Calculated properties

a-InGaZnO4 (cooling rate 3 K/ps), In atom (bonded to 5 O and 1 H; to 5 O without the defect; 2.44 Å from the defect) at an O vacancy holding one H (charge -1; as H on metal; the missing O was bonded to 1 In, 1 Ga and 2 Zn; nearest metals Ga at 1.7 Å, Zn at 1.9 Å, In at 2.4 Å, Zn at 2.5 Å and Ga at 3.5 Å)
functional: HSE06 on r2SCAN geometries
remark: such values missed their lab check, which had only other elements; a learned potential made the glass; it may ionize in a larger cell; metals trap two of the electrons, and in HSE06 such forms are almost never as stable as charge +1
quadrupole coupling constant C_Q of ¹¹⁵In: -226 MHz